First-principles data

Calculations on a vacancy of Si next to interstitial H in α-quartz SiO2 in P3221 (net spin 0 μB at charge -1 and 1 μB at charge -2) with hybrid DFT (HSE06) (remark: one charge is never the lowest (negative U)) yield a double acceptor level (-1/-2) above E_v of 4.54 eV and a double acceptor level (-1/-2) below E_c of 3.29 eV. Calculations on Sr-site Pt in ferroelectric Ta2Bi2SrO9 with hybrid DFT (HSE06) (remark: spin-orbit coupling matters here, and is left out; less sure for a partly filled d or f shell; the host's gap is unsure) yield a transition level (+2/0) above E_v of 1.34 eV, a transition level (+2/0) below E_c of 2.42 eV, a transition level (0/-2) above E_v of 3.01 eV and a transition level (0/-2) below E_c of 0.74 eV. With HISS, we obtain for a-Ga2O3:H_i (structure 8, 180 atoms per cell, E_F = E_C, μ = ½E(H2)) (remark: a learned potential made the glass; not checked against measurements) a formation energy of the energetically most favourable site, charge +1 of 0.36 eV and a formation energy of a hydroxyl with two nearby trapped electrons at the most stable site in charge state -1 of -0.02 eV. Calculations on Si–Si bond scission by OH⁻ in water for the silicon model cluster Si(SiH3)(OH)2–SiH3 (4 additional explicit H₂O, etchant at 1 mol L⁻¹, associative reaction path) with ωB97M-V/C-PCM//B3LYP-D4 (remark: this method missed its lab check) yield a ΔG_RC relative to isolated reactants (T = 25 °C) of -22.0 kJ mol⁻¹, a ΔG_TS1 relative to the sum of the isolated reactants (Si–O bond making, T = 25 °C) of 28.1 kJ mol⁻¹, a Gibbs energy change from the separated reactants to the first intermediate (adduct) at 25 °C of 6.0 kJ mol⁻¹, a Gibbs free energy change at 25 °C from the separated reactants to the second intermediate, with the bond broken and a new group bonded to the central atom of -26.4 kJ mol⁻¹, a free energy of the H-transfer transition state TS3 relative to the isolated reactants at 25 °C of -14.4 kJ mol⁻¹ and a Gibbs free energy change from the separated reactants to the product complex at 25 °C of -128.9 kJ mol⁻¹. Calculations on a Sc vacancy defect in cubic Sc2O3 in No. 206 (Sc site with O coordination number 6 and average bond distance 2.12 Å, supercell moment 0 μB for charge -1, 1 μB for charge -2, metastable atomic arrangement for charge -2) with HISS (remark: one charge is never the lowest (negative U)) yield an offset ΔQ of the potential energy curve minima for charge states -1 and -2 of 5.32 amu^½ Å and a ΔR_max between charge states -1 and -2 of 0.83 Å. Calculations on O interstitial near the amorphous SiO2/amorphous InGaZnO4 interface (4.7 Å deep in amorphous InGaZnO4 measured from interface 1, +2 state with 1 Ga, 1 In and 1 O neighbours, -2 state with 2 Ga and 2 In neighbours) with DFT (r2SCAN) (remark: one site in one model; shallow levels aren't counted; includes a wider rearrangement of the stack; the defect moves or rebonds away from this site; its depth differs with its charge) yield a stable charge state q at E_F = E_V (amorphous InGaZnO4) of 2 e and an equilibrium charge state at E_F = E_C in a-InGaZnO4 of -2 e. Calculations on MoF6 on the Si-terminated tetragonal MoSi2(112) surface at an initial Cl coverage of 6.5 atoms/nm² (in-plane cell area 1.24 nm²) with rev-vdW-DF2 (remark: the surface itself rearranges; the layer rearranges into a higher form than its reference, and a lower one may exist; may include a further rebuilding of the surface) yield a Bader net charge Q_ads of -0.96 e, a ΔΦ (after minus before adsorption) of 0.29 eV and a harmonic ν_max of the adsorbate of 687 1/cm. With DD-r²SCAN, we obtain for Ga-site Rh in GaP (net magnetization 1 μB (q = +1), 0 μB (q = 0)) (remark: the spin is unsure; a lower electronic state was found; such values missed their lab check) a PL band width W(0 K) for hole capture by the 0 state of 0.15 eV. Calculations on Ta-site Ti in TaN in No. 189 (energetically preferred site among the inequivalent ones) with optB86b-vdW on r²SCAN geometries (remark: not checked against measurements; may not be converged with the cell's size) yield a defect formation energy of dissolved Ti, chemical potentials fixed by bulk Ti and bulk Ta of -1.42 eV. Calculations on the reaction CH3* + H* → CH4(g) (recombinative desorption) at two bonded surface atoms (B-CH3 and N-H) on otherwise unpassivated GaN(10-10) surface (A = 1.32 nm² per surface cell) with RPBE//r²SCAN+rVV10 (remark: r2SCAN+rVV10 missed its lab check on barriers) yield an E_act of 2.06 eV and a reverse barrier from the adsorbed products of 2.05 eV. Calculations on the etch step (*Ge)2(*GeH)Ge• + CF4(g) → (*Ge)2(*GeH)GeF + CF3(g) (the dangling bond taking F from CF4) on Ge(100)-(2×1), with one H on each dimer atom (1.28 nm² cell) with RPBE//r²SCAN+rVV10 (remark: r2SCAN+rVV10 missed its lab check on barriers; semilocal DFT tends to lower or remove radicals' barriers) yield an E_act (adsorbed reactants → TS) of 1.19 eV, a TS energy relative to isolated reactants of 1.36 eV, a reverse barrier from the adsorbed products of 0.51 eV and an overall E_a (max. rise from any state to a later one, incl. desorption) of 1.36 eV. With DFT (r2SCAN), we obtain for an O atom (bonded to 3 Ga; 2.60 Å from the defect) at interstitial H (charge +1; as a hydroxyl; nearest metals Ga at 2.5 Å, Ga at 2.6 Å, Ga at 2.6 Å, Ga at 3.1 Å and Ga at 3.2 Å) in amorphous oxide with a metal composition of In:Ga:Zn = 1:4:1 (remark: such values missed their lab check; a learned potential made the glass) a ¹⁷O quadrupolar coupling constant C_Q of 6.30 MHz and a η (EFG) of 0.12.